When PdGeTe [Pmn2$_{1}$, no. 31] is calculated with r2SCAN+SOC, the formation energy from the elements is -0.3 eV atom⁻¹.